Computed values

With PBEsol ΔSCF on r²SCAN+rVV10 geometries, we obtain for a Ti atom (in C9H21O3Ti; bonded to 3 O, and to 2 O of the surface) of the adsorbed product of the step O-H* + Ti(OiPr)4 → O-Ti(OiPr)3* + iPrOH on am-HfO2 with a surface OH concentration of 6.7 per nm² (coverage 0.84 per nm²) (remark: its lab check passed, but had no case like this; one small patch, and a learned potential made the glass; its calibration, in a metal, may not carry over; the product may have lower forms; less sure for a transition metal in a compound) a Ti 2p3/2 binding energy (referenced to the vacuum level of the adsorbate-free surface, calibrated to one measured line) of 461.37 eV.
With r²SCAN ΔSCF on r²SCAN+rVV10 geometries, we obtain for a surface Ti atom (bonded to 5 O, and to O of the adsorbate; 0.7 Å below the adsorbate-free surface's top heavy atom) beside intact adsorbed hexafluoroacetylacetone (enol) on pristine anatase TiO2(101) (coverage 0.86 per nm²) (remark: its lab check passed, but had no case like this; its calibration, in a metal, may not carry over; at best metastable, as a reacted form is lower; less sure, as electrons probably drifted into a level that the hole pulls down; less sure for a transition metal in a compound) a Ti 2p3/2 binding energy (referenced to the vacuum level of the adsorbate-free surface, calibrated to one measured line) of 463.36 eV.
Calculations on a surface Ti atom (bonded to 9 Ti, and to Cl of the adsorbate; level with the adsorbate-free surface's top heavy atom; one of 5 alike) beside the adsorbed product of the step WCl5 → WCl4* + Cl* on uncovered (0001) face of titanium (coverage 0.84 per nm²) with PBEsol ΔSCF on r²SCAN+rVV10 geometries (remark: its lab check passed, but had no case like this; the product may have lower forms) yield an EB(Ti 2p3/2) (EF = 0, calibrated to one experimental line) of 453.76 eV and an EB(Ti 2p3/2) − EB(substrate Ti 2p3/2) of 0.02 eV.
With r²SCAN ΔSCF on r²SCAN+rVV10 geometries, we obtain for a surface Ti atom (bonded to 5 N and H, and to C of the adsorbate; 0.1 Å below the adsorbate-free surface's top heavy atom) beside the adsorbed product of the step AlMe2* → AlMe* + Me* (earlier: AlMe3 monomer dissociates at its bond to Me) on clean TiN(100) (coverage 0.86 per nm²) (remark: its lab check passed, but had no case like this; the program warned about the relaxation's electronic state; its calibration, in a metal, may not carry over; the product may have lower forms) an EB(Ti 2p3/2) (EF = 0, calibrated to one experimental line) of 454.93 eV.
Calculations on a Ti atom (in Br4Ti; bonded to 4 Br, and to 4 Mo of the surface) of reacted TiBr4 (split into Br2Ti (on Mo) and 2 × Br (on Mo)) on uncovered (110) face of molybdenum (coverage 0.89 per nm²) with RPBE ΔSCF on r²SCAN+rVV10 geometries (remark: its lab check passed, but had no case like this; its calibration, in a metal, may not carry over; other products may be lower; less sure for a transition metal in a compound) yield an EB(Ti 2p3/2) (EF = 0, calibrated to one experimental line) of 454.18 eV.
With r²SCAN ΔSCF on r²SCAN+rVV10 geometries, we obtain for a Ti atom (in C6H18N3Ti; bonded to 3 N, and to 2 N of the surface) of the adsorbed product of the step Ti(NMe2)4 → Ti(NMe2)3* + NMe2* on bare AlN(10-10) (coverage 1.08 per nm²) (remark: its lab check passed, but had no case like this; its calibration, in a metal, may not carry over; the product may have lower forms; less sure, as electrons probably drifted into a level that the hole pulls down; less sure for a transition metal in a compound) a Ti 2p3/2 binding energy (referenced to the vacuum level of the adsorbate-free surface, calibrated to one measured line) of 461.40 eV.